DFT results

Crystal & Space group & Theory & Remark & Bulk-to-shear modulus ratio & Speed of sound (longitudinal) [km s⁻¹] & Speed of sound (transverse waves) [km s⁻¹] & Average acoustic velocity [km s⁻¹] & Θ$_{D}$ [K] & Minimum lattice contribution to the thermal conductivity [W/m-K] \\
\hline
Co$_{4}$Ni$_{4}$Pt & I4/mmm, #139 & r²SCAN & metallic, and in good metals electrons carry most of the heat & 2.22 & 5.74 & 3.04 & 3.40 & 453 & 1.3 \\
MgRh2Ge & Fm-3m & r²SCAN & metallic, and in good metals electrons carry most of the heat & 2.30 & 5.64 & 2.96 & 3.31 & 410 & 1.1 \\
BeGeAsP & Cc, #9 & r²SCAN & - & 1.30 & 6.36 & 3.92 & 4.33 & 486 & 1.1 \\
Sr$_{4}$CuIn$_{3}$ & Pmm2, #25 & r²SCAN & metallic, and in good metals electrons carry most of the heat & 1.78 & 3.17 & 1.79 & 1.99 & 183 & 0.36 \\